First-principles data

According to DFT (PBEsol), TiO₂:Sn (rutile, 1 Sn_Ti in 8 f.u.) ((001) film at 0% biaxial strain, space group C2/m, the ideal rutile cell's axes a ≤ b, single domain at 0 K and fixed strain) (remark: the same calculation in r2SCAN+rVV10 missed its lab check; undoped rutile TiO2 comes out much too soft) has an orientationally averaged static dielectric constant of 282, an out-of-plane ε(0) of 286, a static relative permittivity along the a axis of 280, a static εr along b of 280 and a c-axis static dielectric constant of 286.
According to r²SCAN+rVV10, GeCl₄ adsorbed on the clean, buckled-dimer Ge(100)-p(2×2) surface (coverage 0.78 per nm², reacted: split into GeCl2 (on Ge) and 2 × Cl (on Ge), 2 Ge-Cl bonds opened) (remark: this method missed its lab check; other products may be lower) has an energy change on reactive adsorption of the gas-phase molecule (negative if exothermic) of -3.10 eV.
At the RPBE//r²SCAN+rVV10 level, the reaction H2S(g) → S(surface) + H2(g) on clean Cu(111) surface after uptake of 9.1 S atoms/nm² (0.66 nm² cell) (remark: r2SCAN+rVV10 missed its lab check; a rebuilt layer, which a real surface needn't reach) shows an average reaction energy from zero to this coverage of -0.41 eV.
At the r²SCAN+rVV10 level, a vacuum-separated Hf₀.₅Zr₀.₅O₂ (011) slab containing 4 cation layers and constructed from the monoclinic structure (space group P21/c) (Hf and Zr in alternate planes, bare) (remark: not checked against measurements) shows an interlayer separation Δz between cation planes 1 and 2 (plane 1 at the surface, two-face average) of 1.204 Å and an interlayer separation Δz between cation planes 2 and 3 (plane 1 at the surface, two-face average) of 2.411 Å.